First-principles data

Formula & Symmetry & System & Method & Result \\
\hline
scheelite-type yttrium arsenate & I4$_{1}$/a & - & PET-OMAD-S (machine-learned potential) & lowest zone-centre optic mode frequency (negative when imaginary) 145.1 cm^-1 \\
Li$_{2}$BaTa$_{2}$O$_{7}$ & I4/mmm & keeping the Li$_{2}$SrTa$_{2}$O$_{7}$ lattice & HSE06@PBE & calculated direct band gap 4.399 eV \\